compound & space group & system & functional & remark & result \\
\hline
gas-phase oxidative addition CuCp + H2O → CuHCp(OH) & - & - & ωB97X-D3(BJ) & - & S(products) − S(reactants) at 298 K and 1 bar -128.1 J/(mol K); ΣZPE(products) − ΣZPE(reactants) -0.1 kJ/mol \\
Si(110), with one H on each top Si atom & - & etch step (*Si)(*SiH)2SiH + H2O2(g) → (*SiH)2SiH(OH) + *Si(OH) (H2O2 breaking the Si-Si back bond), 1.25 nm² cell & r²SCAN+rVV10 & - & change in perpendicular dipole moment per cell from the starting surface to the end of the step (positive towards the vacuum, any evolved gas removed) 0.17 e Å \\
amorphous Si3N4 with 4.3 NH2 and 4.3 NH per nm² & - & etch step (*N)2(*NH)Si(OH) + H2O(g) → (*N)(*NH)Si(OH)2 + *NH (H2O breaking the Si-N back bond (to *N), with a neighbouring group of the surface as the proton's relay), at the Si that starts bonded to O at 1.64, N at 1.71, N at 1.79 and N at 1.86 Å, whose 1.86 Å bond breaks, 1.16 nm² cell & r²SCAN+rVV10 & one patch of a glass that a learned potential made; one site of one small amorphous model; the surface is metastable, as it has a lower form & zero-point energy correction to the barrier relative to the adsorbed reactant -0.03 eV; change in zero-point energy from the separated reactants to the transition state 0.06 eV; ZPE(adsorbed reactant state) − ZPE(separated reactants) 0.09 eV \\
hydrogen transfer from adsorbed SiH$_{2}$Br to the Si-terminated HfSi(210) surface (b < c < a setting) to form adsorbed SiHBr & - & - & r²SCAN+rVV10//rev-vdW-DF2 & the same calculation in rev-vdW-DF2 missed its lab check & activation barrier relative to the adsorbed reactant 0.36 eV \\
perovskite BaZrO$_{3}$:Al,F (1 Al_Zr + 1 F_O per 8 f.u.) & - & most stable configuration found, fully relaxed cell, P4 symmetry & r²SCAN+rVV10 & not checked against measurements; its symmetry isn't settled & effective number of nearest neighbors around Zr 5.9; maximum displacement of zirconium atoms from their ideal sites 0.18 angstrom; average Al–ligand bond length 1.978 angstrom; minimum Al bond distance d$_{min}$ 1.889 angstrom; effective number of nearest neighbors around Al 5.8; maximum displacement of aluminum atoms from their ideal sites 0.12 angstrom \\
the reaction (CH3)2NNH2* → CH3N(CH2)NH2* + H* on Mo(110) precovered with 4.5 N(CH3)2 per nm² & - & 1.12 nm² cell & harmonic transition-state theory on optB88-vdW//rev-vdW-DF2 & the same calculation in rev-vdW-DF2 missed its lab check on clean surfaces' barriers; the layer rearranges into a higher form than its reference, and a lower one may exist; the barrier may be too high, as the path starts above the reactants' lowest state; may be too fast, as any rise to the separated fragments isn't counted & log10 of the forward rate constant in s⁻¹ at 200 °C 3.4; log10 of the forward rate constant in s⁻¹ at 300 °C 5.0; log10 of the forward rate constant in s⁻¹ at 400 °C 6.1 \\
InGaZnO$_{4}$ (IGZO) & #10 & Mg–Li complex (Mg$_{\mathrm{Zn}}$–Li$_{\mathrm{Zn}}$), Ga and Zn ordered in rows, charge 0, spin 1/2, about C1 symmetry, nucleus: In with 6 O at 2.14 to 2.26 Å, 3.11 Å from the atom with the most spin & DD-PBE0 on HSE06 geometries & - & NQCC of ¹¹⁵In 209 MHz; Voronoi atomic spin population ρ -0.003 electrons \\
Rh(CH$_{2}$CHCH$_{2}$)(CO)$_{2}$(ad) → Rh(CH$_{2}$CHCH$_{2}$)(CO)(ad) + CO(ad) on RhSi(011) (MnP prototype, axis lengths b < a < c, Si-terminated) with Si precoverage 12.6 nm⁻² & - & supercell area of 1.58 nm² & harmonic transition-state theory on r²SCAN+rVV10//rev-vdW-DF2 & the same calculation in rev-vdW-DF2 missed its lab check on clean surfaces' barriers; an adsorbed state may be short-lived; the barrier may be too high, as the path starts above the reactants' lowest state; the search may have missed a lower arrangement of the layer; may be too fast, as any rise to the separated fragments isn't counted & log10 of the forward rate constant in s⁻¹ at 200 °C 3.0; log10 of the forward rate constant in s⁻¹ at 300 °C 4.6; log10 of the forward rate constant in s⁻¹ at 400 °C 5.7 \\